Computed values

At the HSE06 level, Cs2 Te2 Zn1 (No. 12) shows a calculated energy gap of 2.67 eV.
At the HSE06 level, lithium potassium tungstate (KLiWO4) (No. 9) shows a calculated energy gap of 6.61 eV.
According to G0W0 with spin-orbit coupling, Ca3Zr2O7 (Cmc21) has a calculated energy gap of 6.34 eV.
At the HSE06 level, scheelite-type lanthanum arsenate shows a calculated energy gap of 6.35 eV.